DFT results

Formula & Symmetry & System & Theory & Remark & Result \\
\hline
cubic BP & - & Na_B, 300 K, 1E20 defects/cm3, defect charge +1 e, 1 unpaired e⁻, Na relaxed away from the ideal site, RTA solution without free-carrier scattering & r2SCAN + T-matrix and Boltzmann transport & this method missed its lab check on dopants that give free carriers; leaves out scattering by the defect's spin or reorientation; rough, as its spin state depends on the k-points; rough, as an atom is too loosely held to be harmonic; its structure depends on the supercell's size & upper cutoff frequency for 50% of the cumulative phonon thermal conductivity 5.3 THz; phonon mean free path at 50% cumulative thermal conductivity 140 nm \\
HI* → H* + I* on Si-terminated NbSi₂(10-12) with 5.2 I/nm² preadsorbed & - & lateral cell area: 1.53 nm² & harmonic transition-state theory on r2SCAN+rVV10//rev-vdW-DF2 & the same calculation in rev-vdW-DF2 missed its lab check on clean surfaces' barriers; the surface itself rearranges; any barrier to entering the layer is left out; the saddle is mainly another motion than the bond's breaking & log10 γ (reaction probability per gas-phase collision with the surface, no blocking by the layer, 300 °C) -0.1 \\
o-HfO₂ & Pca2₁ & (La_Hf + Si_Hf) complex, charge 0, spin 1/2, about C1 symmetry, nucleus: La with 8 O at 2.32 to 2.90 Å, part of the defect, 4.54 Å from the atom with the most spin & HSE06 & a lower, rearranged state exists; the electron may be partly the host's own; the isotropic part lacks core polarization & ¹³⁹La Fermi contact hyperfine coupling 29.2 MHz; anisotropic HF constant b of ¹³⁹La (defined by A∥ = a + 2b) 9.18 MHz \\
Si(100)-(2×1):Cl with one Cl on each dimer atom & - & etch step Cl(g) → Cl (on its neighbour Si), with none of the surface's bonds parted (the first reaction of Cl• near the C-Si back bond of (*Si)2(*SiCl)CCl; C in place of the reacting Si atom), A = 1.18 nm² per surface cell & r2SCAN+rVV10 & this method missed its lab check on barriers; a structure isn't fully relaxed; another bond may react more easily; its electronic state is in doubt; semilocal DFT tends to lower or remove radicals' barriers; the etchant has already bound at the start; the saddle covers only part of the step; the saddle may be that of another motion & reverse barrier 0.23 eV \\
O vacancy near the HfO₂/SiO₂/Si₀.₇₅Ge₀.₂₅(001) interface (Si₀.₇₅Ge₀.₂₅ strained to Si) & - & 1.3 Å into the amorphous SiO2 from interface 1, the upper (001) face of Si0.75Ge0.25 against SiO2, at a site bonded to 2 Si, Fermi level at the VBM of Si0.75Ge0.25, against O2 molecules & r2SCAN & one site in one model; not converged with the cell's size; not checked against measurements & formation energy (q = +2) 7.34 eV; formation energy (q = +1) 7.25 eV \\
the aqueous cleavage of the Si-N bond of Si(NHSiH3)F2-NHSiH3 (a cluster model of silicon nitride) by HF2⁻ with NH4⁺ & - & 3 further explicit waters, etchant at 1 mol/L, its parts already together, associative path & B3LYP-D4/C-PCM & this method missed its lab check; ωB97M-V's Si-N barriers are far below those from measured etch rates & free-energy increase ΔG at 25 °C between the two states identified by ωB97M-V as setting the barrier 36.9 kJ mol⁻¹ \\
ZrB₂ & P6/mmm & interstitial sodium (Naᵢ) diffusion & optB86b-vdW on r2SCAN geometries & not checked against measurements & E_m in the (001) plane 0.74 eV; migration barrier in all three dimensions 1.92 eV \\
reaction Co(EtCp)2* → Co(EtCp)* + (EtCp)* on Si-terminated CoSi2(111) precovered with 16.1 Si per nm² & - & lateral cell area: 1.49 nm² & RPBE//rev-vdW-DF2 & DFT didn't follow the whole path; it binds differently on the clean surface; the clean surface's value is doubtful & transition-state destabilisation relative to the clean surface, both energies referenced to the gas (positive = less stable) -0.16 eV \\
metathesis reaction Co(CH₂CHCH₂)(CO)₃ + SiH₂I₂ → CoI(CO)₃ + SiH₂ICH₂CHCH₂ in the gas phase & - & - & ωB97X-D3(BJ) & - & change in entropy from reactants to products at 298 K and 1 bar 56.4 J/(mol K); change in zero-point energy on reaction -9.4 kJ mol⁻¹ \\
Ge & - & (S_Ge + Hᵢ) complex, at the measured lattice, charge +1, C3v symmetry, local vibrational mode: the 3rd highest of 3, 2-fold degenerate & r2SCAN & the cell may be too small & KE(defect S)/KE(mode) 0.53; squared amplitude of the normalized mass-weighted eigenvector on a Ge atom 2.39 Å from the defect S, largest of 3 such values 0.08; fraction of the mode's kinetic energy on a Ge atom 2.39 Å from the defect's S atom (2nd largest fraction among 3 such atoms) 0.08; fraction of the mode's kinetic energy on a Ge atom 2.39 Å from the defect's S atom (3rd largest fraction among 3 such atoms) 0.08 \\
amorphous In-Ga-Zn-O (In:Ga:Zn = 3:1:1) & - & O vacancy holding two H (charge +2) & r2SCAN & not checked against measurements; a learned potential made the glass; with the core hole its sign may differ; some sites include a lasting rearrangement of the glass & spread (1σ) of the initial-state O 1s BE shift among 8 sites, each the average over O within 4 Å of the defect not in hydroxyls, relative to the same atoms in the defect-free structure 0.10 eV \\
gas-phase reaction Sb(N(CH₃)₂)3 + O → Sb(CH₃NCH₂)(N(CH₃)₂)2 + OH & - & - & ωB97X-D3(BJ) & - & d(C-H) for the reacting bond of reactant 1 1.11 angstrom; C-H Mayer BO (reacting bond, reactant 1) 0.95; first reactant's Hirshfeld charge on antimony 0.45 e; Hirshfeld partial charge on C at the reaction center of the first reactant -0.08 e \\
GaAlSb₂ & P-4m2 & Fe_Ga, atomically ordered alloy & DD-RSH-CAM & - & distance between Fe and its nearest neighbor Sb in the 0 charge state 2.68 angstrom; off-center displacement of Fe (charge state 0) 0.01 angstrom; distance between Fe and its nearest neighbor Sb in the -1 charge state 2.69 angstrom; off-center displacement of Fe (charge state -1) 0.02 angstrom \\
CaTiO₃-based perovskite alloy with 2 Bi on the Ca sublattice and 2 Sc on the Ti sublattice per 8 formula units & - & single SQS realization, relaxed to zero stress then held at constant strain, P1 symmetry, a ≤ b ≤ c in the pseudocubic frame, monodomain state at 0 K & r2SCAN+rVV10 with PBEsol's Born charges and ε∞ & this method missed its lab check; the perovskite cell's tilts and polarity may come from its cation order; the cell is polar, so this may be a frozen ferroelectric's response; r2SCAN+rVV10 overestimates undoped CaTiO3's permittivity & smallest eigenvalue of the static dielectric tensor 62.3; intermediate principal static dielectric constant 81.9; maximum static dielectric eigenvalue ε_max 102 \\
wurtzite GaN & P63mc & B on Ga's site & r2SCAN with HSE06 band edges + a polaron self-interaction correction & a charge may not be stable; the host's gap may be too narrow & (1+/0) level relative to the valence band maximum 0.11 eV; (1+/0) level's depth below the conduction band minimum 3.10 eV \\
CH₃CHCHC(CH₃)O on Al-terminated NiAl(100) & - & - & rev-vdW-DF2 & this method missed its lab check & chemisorption or physisorption energy (negative if bound) -3.36 eV; formation energy relative to CH₄(g), H₂O(g) and H₂(g) 2.04 eV \\
excess Bi atom in non-crystalline W₃₆Si₁₄N₅₀ & - & relaxed from the largest voids, site-averaged & r2SCAN & this method missed its lab check; a learned potential made the glass; a lower path may be missing; the glass settled further at some sites; single hops understate the barrier to diffusion & lowest single-hop migration barrier 2.34 eV \\
Zr_Mo + H adatom pair in a suspended 2H-MoSe₂ monolayer & - & - & r2SCAN+rVV10 & the same atoms are lower as another defect; not checked against measurements & formation energy when neutral (from hcp Zr, H2 gas and bcc Mo) -0.37 eV \\
amorphous ternary oxide containing gallium and zinc in a mole ratio of 1 to 2 & - & Ga atom (bonded to 4 O; 3.16 Å from the defect) at interstitial H (charge -1; as H on metal; nearest metals Zn at 1.6 Å, Zn at 1.7 Å, Zn at 2.9 Å, Zn at 3.1 Å and Ga at 3.2 Å) & r2SCAN & not checked against measurements; a learned potential made the glass; usually not the lowest form at this charge; without the cell's charged background, about 0.2 eV higher per unit of positive charge; with the core hole its sign may differ & initial-state Ga 1s core-level binding energy shift relative to the Ga average in the defect-free film -0.40 eV; Ga 1s BE shift (initial state only, same atom, defective minus pristine) -0.89 eV \\
zircon-type HfSiO₄ & - & vanadium replacing hafnium, charge -2, spin 3/2, about C2v symmetry, nucleus: V with 6 O at 2.12 to 2.22 Å, part of the defect and with the most spin & PBEsol on HSE06 geometries & - & site spin magnetisation (Voronoi-cell integration) 2.643 electrons \\
monolayer NbOI₂ in the NbOI₂-type structure & - & -2% strain along the halogen-bridge axis with the chain axis fixed, relaxed starting from the polar phase & HSE06 on r2SCAN+rVV10 geometries & not checked against measurements & calculated bandgap energy 1.8 eV \\
C diffusion along the Σ7 (321)[-111] symmetric tilt grain boundary in fcc Au & - & - & PBEsol & the same calculation in r2SCAN missed its lab check & interstitial C migration energy along [-111] 0.70 eV; interstitial C migration energy along [1-45] 0.78 eV \\
AlN & - & (S_N + Ti_Al) complex, charge 0, spin 1, about C3v symmetry, nucleus: N with 4 Al at 1.93 to 1.94 Å and 1 Ti at 2.42 Å, 2.42 Å from the atom with the most spin & r2SCAN on HSE06 geometries & in a test radical the isotropic part was over 25% off the all-electron value & isotropic hyperfine parameter A_iso of ¹⁴N 0.03 MHz; dipolar hyperfine coupling T of ¹⁴N (A∥ = A_iso + 2T) -0.32 MHz \\
bare Mo(110) & - & O atom (bonded to C and Ru, and to Mo of the surface; one of 3 alike) of intact adsorbed Ru(acac)3, coverage 0.65 per nm² & RPBE ΔSCF on r2SCAN+rVV10 geometries & its lab check passed, but had no case like this; partly dissociated, with a bond stretched by over 18%; at best metastable, as a reacted form is lower & O 1s core-level binding energy relative to E_F (calibrated against one experimental peak) 531.58 eV \\